DFT results

compound & symmetry & system & experiment & theory & remark & result \\
\hline
a free-standing (100) film of 5 cation layers cut from tetragonal (P42/nmc) ZrO2 & - & indexed on a 3.6 × 3.6 × 5.2 Å cell, bare & - & HSE06 on r²SCAN+rVV10 geometries & not checked against measurements; it may have no barrier to the lower form; only metastable & surface formation energy (mean of both faces) 1.52 J/m²; energy with respect to the bulk monoclinic (P21/c) phase 807.3 meV per cation; absolute vacuum-level difference between the two surfaces 0.00 eV \\
cubic Ni(501) surface & Fm$\bar{3}$m, no. 225 & vicinal to (100), no surface reconstruction & Ni (Fm-3m): mean surface energy 2.28 J/m² (solid-vapor surface) & r²SCAN+rVV10 on rescaled PBEsol geometries & not checked against measurements & surface formation energy 2.99 J/m² \\
cubic Pt & Fm$\bar{3}$m, no. 225 & (11 $\bar{1}$ 1) facet, vicinal to (100), no surface reconstruction & - & r²SCAN+rVV10 on rescaled PBEsol geometries & not checked against measurements & surface formation energy 2.40 J/m² \\
hexagonal Co(6$\bar{1}$$\bar{5}$0) surface & P6$_3$/mmc, no. 194 & unreconstructed stepped surface, (10$\bar{1}$0) terraces with closely spaced top two planes, PBEsol minimum-energy edge termination with 7-fold coordinated Co as its least coordinated atom & Co (phase not stated): mean surface energy 2.282 J/m² (high temperature, printed temperature unit doubtful) & r²SCAN+rVV10 on rescaled PBEsol geometries & not checked against measurements & surface formation energy 2.79 J/m² \\
a free-standing (112) film of 8 cation layers cut from tetragonal (P42/nmc) Hf0.5Zr0.5O2 & - & indexed on a 3.6 × 3.6 × 5.2 Å cell, Hf and Zr in alternate planes, with 3 × (O replaced by NH) on each face per 37 Å² cell & - & one-shot HSE06 on r²SCAN+rVV10 orbitals and geometries & not checked against measurements; it may have no barrier to the lower form; only metastable & surface formation energy (mean of both faces, relative to the crystal and free NH3 and H2O at 0 K) 2.64 J/m²; excess energy over the bulk monoclinic (P21/c) polymorph and free NH$_3$ and H$_2$O molecules at 0 K 882.0 meV per cation \\
P-3m1 hexagonal La$_2$O$_3$ (01$\bar{1}$1) film, free-standing, 6 cation layers & - & Miller indices referred to a 3.9 × 3.9 × 6.1 Å cell, 2×1 surface cell, 3 NH$_3$ adsorbed per 55 Å² cell on each surface & - & r²SCAN+rVV10 & not checked against measurements & surface formation energy (mean of both faces, relative to the crystal and free NH3 at 0 K) 0.27 J/m²; energy with respect to hexagonal bulk (P-3m1) and isolated NH$_3$ molecules at 0 K 78.0 meV per cation; [E(slab + n NH$_3$) − E(bare slab) − n E(NH$_3$)]/n -0.749 eV \\
Rh & Fm-3m & (7 7 -1) surface, unreconstructed, vicinal to (110) & - & r²SCAN+rVV10 on rescaled PBEsol geometries & not checked against measurements; run without spin, though a magnetic state lies lower & surface formation energy 3.00 J/m² \\
unsupported (101) nanosheet comprising 8 cationic layers of orthorhombic Pbcn-HfO$_2$ & - & indexing cell: 4.9 × 5.7 × 5.2 Å, adsorbates: none & - & one-shot HSE06 on r²SCAN+rVV10 orbitals and geometries & not checked against measurements; it may have no barrier to the lower form; only metastable & surface formation energy (mean of both faces) 1.64 J/m²; energy with respect to the bulk monoclinic (P21/c) phase 587.4 meV per cation \\
free-standing fluorite (Fm-3m) CeO$_2$(100) slab with 6 cation layers & - & HCl adsorbed on both faces, 1 per 29 Å² on each & - & one-shot HSE06 on r²SCAN+rVV10 orbitals and geometries & not checked against measurements & surface formation energy (mean of both faces, relative to the crystal and free HCl at 0 K) 0.50 J/m²; energy with respect to fluorite-type bulk (Fm-3m) and isolated HCl molecules at 0 K 154.5 meV per cation; [E(slab + n HCl) − E(bare slab) − n E(HCl)]/n -1.849 eV \\
free-standing α-Ga$_2$O$_3$(10$\bar{1}$0) slab (corundum, R$\bar{3}$c) with 6 cation layers & - & indexing cell: 5.0 × 5.0 × 13.4 Å, adsorbates: none & - & r²SCAN+rVV10 & not checked against measurements; it may have no barrier to the lower form; only metastable & surface formation energy (mean of both faces) 2.00 J/m²; E$_{rel}$ (ref. bulk β, C2/m) 695.8 meV per cation; E$_{rel}$ with respect to the lowest minimum located for this film 35 meV per cation; absolute vacuum-level difference between the two surfaces 0.00 eV \\
isolated slab of 4 cation layers cleaved from bulk rutile TiO$_2$ (P42/mnm) along the (110) plane & - & 2×1 supercell of 38 Å², on each face 1 O sites each replaced by 2 Cl & - & one-shot HSE06 on r²SCAN+rVV10 orbitals and geometries & not checked against measurements & surface formation energy (mean of both faces, relative to the crystal and free HCl and H2O at 0 K) 0.24 J/m²; energy of the exchange reaction between the bare film and HCl, evolving H$_2$O, per O replaced by 2 Cl (negative if exothermic) -0.520 eV; ionisation energy change ΔIE from the bare film (bulk band-edge reference, two-face average) 0.65 eV \\
a free-standing (001) film of 6 cation layers cut from θ (C2/m) Al2O3 & - & indexed on a 11.8 × 2.9 × 5.6 Å cell, bare & - & r²SCAN on r²SCAN+rVV10 geometries & not checked against measurements & surface formation energy (mean of both faces) 2.08 J/m²; energy relative to bulk α-corundum (R$\bar{3}$c) 424.2 meV per cation \\